We ran TASK on a Si dangling bond (backed by three Si, a model of the Pb1 centre) near the interface of Si(001)/SiO₂ system (0.7 Å on the silicon side of interface no. 2) (remark: one site in one model; shallow levels aren't counted) and found that its stable defect charge at EF − EV = 0, with EV that of Si is 0.00 e and its q at EF = E_CBM of Si is -1 e.
We ran TASK on interstitial hydrogen near the interface between Si₃N₄ and Si(001) (4.3 Å deep in the amorphous Si₃N₄ measured from interface #2, number of bonds: 1 to N for charge +1 e, 1 to Si for charge -1 e) (remark: one site in one model; shallow levels aren't counted) and found that its stable defect charge at EF − EV = 0, with EV that of Si is 1 e and its q at EF = E_CBM of Si is -1 e.
When a Si dangling bond with three Si back-bonds in the near-interface region of Si(001) covered by HfSiO₄ (0.7 Å below the upper HfSiO₄/Si(001) interface (interface 1), in the Si) is calculated with HISS (remark: one site in one model; shallow levels aren't counted), the stable defect charge at EF − EV = 0, with EV that of Si is 1 e and the q at EF = E_CBM of Si is -1 e.